LaInTe₂ (space group R3m, no. 160) (uniaxially strained by -1% along [112̄0]) was studied in r2SCAN meta-GGA, where its energy relative to the unstrained cell equals 0.381 meV/atom and its uniaxial stress, positive in tension equals -0.323 GPa. Within r2SCAN+rVV10, Pb₃Sn₂S₂Se₃ (space group R3m, no. 160) ((112̄0) biaxial strain, ε = -1.5%) is found to have an energy relative to the unstrained cell of 4.064 meV/atom and a mean in-plane stress, positive in tension of -1.660 GPa. Ge₄RuP₄ (space group P1, no. 1) (biaxially strained by +3% in the (001) plane, cell otherwise fixed) was studied in PET-MAD-S 1.6 (machine-learned potential), where its energy relative to the unstrained cell equals 23.21 meV/atom and its mean in-plane stress, positive in tension equals 6.472 GPa. Rb2AuCl (space group Cmcm) (+2.4% uniaxial strain along [010]) was studied in DFT (PBEsol), where its energy relative to the unstrained cell equals 1.323 meV/atom and its uniaxial stress, positive in tension equals 0.478 GPa. wurtzite BeSe (+4.5% shear, axes [11̄00] and [112̄0]) was studied in r2SCAN meta-GGA, where its energy relative to the unstrained cell equals 6.175 meV/atom and its shear stress equals 2.544 GPa. VP4 (space group C2/c) (-1.6% biaxial strain in the (100) plane) was studied in PET-OMat-S (machine-learned potential), where its energy relative to the unstrained cell equals 4.617 meV/atom and its mean in-plane stress, positive in tension equals -3.101 GPa. Within r2SCAN meta-GGA, BaMgPH (space group P63mc) (-2% biaxial strain in the (0001) plane) is found to have an energy relative to the unstrained cell of 6.205 meV/atom and a mean in-plane stress, positive in tension of -2.203 GPa. Within r2SCAN meta-GGA, Si (space group Ia3̄, no. 206) (uniaxially strained by +1.2% along [111]) is found to have an energy relative to the unstrained cell of 1.421 meV/atom and a uniaxial stress, positive in tension of 2.094 GPa. Li₅HF₄ (space group R3̄m, no. 166) ((0001) biaxial strain, ε = +2%) was studied in r2SCAN meta-GGA, where its energy relative to the unstrained cell equals 3.227 meV/atom and its mean in-plane stress, positive in tension equals 3.118 GPa. Within r2SCAN meta-GGA, half-Heusler TiPtGe (space group F4̄3m, no. 216) (uniaxially strained by +1% along [001]) is found to have an energy relative to the unstrained cell of 0.628 meV/atom and a uniaxial stress, positive in tension of 1.208 GPa. Within PET-OMat-S (machine-learned potential), RhAl₃S₆ (space group R3̄, no. 148) (uniaxially strained by +0.8% along [0001]) is found to have an energy relative to the unstrained cell of 0.420 meV/atom and a uniaxial stress, positive in tension of 0.891 GPa. 4H-Ge (space group P6₃/mmc, no. 194) (uniaxially strained by -1.6% along [112̄0]) was studied in Tersoff (force field), where its energy relative to the unstrained cell equals 2.603 meV/atom and its uniaxial stress, positive in tension equals -2.292 GPa. Mg₂Cd₂HgSeTe₄ (space group Cm, no. 8) ((010) biaxial strain, ε = -2%) was studied in r2SCAN meta-GGA, where its energy relative to the unstrained cell equals 5.364 meV/atom and its mean in-plane stress, positive in tension equals -1.284 GPa. Within Stillinger-Weber (force field), Cd₃Zn₂Te₅ (space group R3m, no. 160) (under uniaxial strain of +3% in the [112̄0] direction, other dimensions fixed) is found to have an energy relative to the unstrained cell of 6.974 meV/atom and a uniaxial stress, positive in tension of 2.317 GPa. LiZrPtIn (space group F4̄3m, no. 216) ((001) biaxial strain, ε = +1%) was studied in DFT (PBEsol), where its energy relative to the unstrained cell equals 1.769 meV/atom and its mean in-plane stress, positive in tension equals 1.730 GPa. Within r2SCAN meta-GGA, In2Al3N5 (space group R3m) (+1% biaxial strain in the (0001) plane) is found to have an energy relative to the unstrained cell of 2.841 meV/atom and a mean in-plane stress, positive in tension of 3.615 GPa.